{"compound": "bare Mo(110)", "system": "MoCl5 adsorbed on a full inhibitor layer of pinacolborane (bound by HBpin → BC6H12O2* + ½ H2; 2.6 per nm²), less one molecule per cell,, 1.54 nm² cell", "method": "transition-state theory on rev-vdW-DF2//r²SCAN+rVV10", "remark": "not checked against measurements; with estimated vibrations", "Arrhenius activation energy of molecular desorption (400 °C) [eV]": 6.15, "log10 of the rate constant of molecular desorption in s⁻¹ (250 °C)": -41.3, "log10 of the rate constant of molecular desorption in s⁻¹ (400 °C)": -28.0, "log10 of the rate constant of molecular desorption in s⁻¹ (550 °C)": -19.6}
{"compound": "amorphous In-Ga oxide (In:Ga = 3:1)", "system": "In atom (bonded to 5 O; 2.49 Å from the defect) at interstitial H (charge -1; as a hydroxyl; nearest metals In at 2.5 Å, In at 2.5 Å, In at 2.8 Å, In at 3.0 Å and In at 3.1 Å)", "method": "HSE06 on r²SCAN geometries", "remark": "such values missed their lab check, which had only other elements; a learned potential made the glass; it may ionize in a larger cell; metals trap two of the electrons, and in HSE06 such forms are almost never as stable as charge +1; includes a lasting rearrangement of the glass; the sign means little, as η is near 1", "quadrupole coupling C_Q of ¹¹⁵In [MHz]": -190}
{"compound": "Si adatom on a MnP-type NiSi(101) surface whose outermost layer is silicon", "system": "top atoms shifted to the lowest form found in the cut's own cell", "method": "GGA-PBEsol", "remark": "the same calculation in r2SCAN missed its lab check on pure metals' adatoms; this form of the face wouldn't be stable in equilibrium", "migration barrier (along [010]) [eV]": 0.01}
{"compound": "reaction Ru(dmbd)(CO)2* → Ru(CO)2* + dmbd* on Al-terminated RuAl(100)", "system": "dmbd: 2,3-dimethylbutadiene", "method": "harmonic transition-state theory on optB88-vdW//rev-vdW-DF2", "remark": "the same calculation in rev-vdW-DF2 missed its lab check on barriers; the saddle is mainly another motion than the bond's breaking", "log10 of the forward rate constant in s⁻¹ (200 °C)": 5.4, "log10 of the forward rate constant in s⁻¹ (300 °C)": 6.7, "log10 of the forward rate constant in s⁻¹ (400 °C)": 7.5, "log10 of the backward rate constant in s⁻¹ (300 °C, per site at unit coverages)": -1.2}
{"compound": "ligand dissociation step Al(N(CH3)2)2L* → Al(N(CH3)2)L* + N(CH3)2* (L = N,N'-dimethylacetamidinate) on Al/Co-terminated CoAl(110)", "system": "Me-amd: N,N'-dimethylacetamidinate", "method": "rev-vdW-DF2", "remark": "this method missed its lab check; the program warned about an electronic state; a lower path, on which other bonds change too, may exist", "activation barrier from the adsorbed reactant [eV]": 0.64, "energy of the transition state relative to the gas-phase reactant [eV]": -1.57}
{"compound": "gas-phase dissociation GeCl2(NEtMe) → GeCl2 + NEtMe", "method": "PBE0-D3(BJ)//ωB97X-D3(BJ)", "remark": "not checked against measurements", "bond dissociation energy at 0 K [eV]": 1.23}
{"compound": "amorphous oxide with a metal composition of In:Ga:Zn = 1:1:4", "system": "O atom (neighbours Ga at 1.87 Å (which has 4 O), Zn at 1.92 Å (4 O), Zn at 2.05 Å (4 O), In at 2.27 Å (6 O); 3.22 Å from the defect) at interstitial H (charge -1; as H on metal; nearest metals Ga at 1.5 Å, In at 2.3 Å, Zn at 2.5 Å, Zn at 2.5 Å and Zn at 3.1 Å)", "method": "r2SCAN meta-GGA", "remark": "not checked against measurements; a learned potential made the glass; usually not the lowest form at this charge; includes a lasting rearrangement of the glass; without the cell's charged background, about 0.2 eV higher per unit of positive charge; with the core hole its sign may differ", "initial-state O 1s binding-energy shift (relative to its element's mean in the defect-free film) [eV]": 0.34, "initial-state O 1s binding-energy shift (relative to the same atom without the defect) [eV]": 0.36}
{"compound": "H2S/α-quartz SiO2(0001) (9.7 F nm⁻²)", "system": "coverage 0.70 per nm², intact", "method": "rev-vdW-DF2//r²SCAN+rVV10", "remark": "not checked against measurements", "adsorption energy (negative if bound) [eV]": -0.17}
{"compound": "Co_Se defect in a free-standing 2H-MoSe2 monolayer", "method": "rev-vdW-DF2", "remark": "such values missed their lab check", "transition level above valence band (+1/0) [eV]": 0.00, "transition level below conduction band (+1/0) [eV]": 1.49, "transition level relative to the vacuum level (+1/0) [eV]": -5.53}
{"compound": "Mo-site-doped 2H-MoS2 (P63/mmc) with an atomic ratio V/(Mo + V) of 2% (3.7×10²⁰ cm⁻³)", "system": "bulk layered crystal, periodic array of neutral dopants, at the undoped r2SCAN+rVV10 lattice, no spin-orbit coupling", "method": "LAK on r²SCAN+rVV10 geometries", "remark": "not checked against measurements", "band velocity relative to the undoped band's (corrected for the array's band folding, at the Fermi surface)": 0.97, "spectral weight kept by the unfolded band (at the Fermi surface) [%]": 86, "share of the band on V (at the Fermi surface) [%]": 6.5, "share of the band on the replaced atom before doping (at the Fermi surface) [%]": 1.4}
{"compound": "vacuum-separated ZrO2 (011) slab containing 8 cation planes and constructed from the non-centrosymmetric orthorhombic structure (space group Pca2_1)", "system": "polar axis c, with 3 H2O taken up on each face per 38 Å² cell", "method": "r²SCAN+rVV10", "remark": "not checked against measurements", "energy of the crystal that it was cut from relative to the bulk monoclinic (P21/c) phase [meV per cation]": 34.8}
{"compound": "bare TiN(100)", "system": "reaction MoCl5 → MoCl4* + Cl* at a full inhibitor layer of 1,2,4-triazole (bound by triazole → C2H2N3* + ½ H2; 5.6 per nm²), less one molecule per cell,, 1.78 nm² cell, gas at 10 Pa", "method": "transition-state theory on rev-vdW-DF2//r²SCAN+rVV10", "remark": "not checked against measurements; from a constrained structure, not a true saddle; with estimated vibrations", "log10 of the forward rate per site in s⁻¹, ignoring the reverse reaction (400 °C)": 4.1}